Simulation summary

Compound  Space group  Theory  Result
La3ReO8  Cmcm  r²SCAN  volumetric mass density 7.19 g/cm3
ZrNi3P2  C2/m  r²SCAN  maximum ρλ over the transport axes 28.1 ×10⁻¹⁶ Ω m²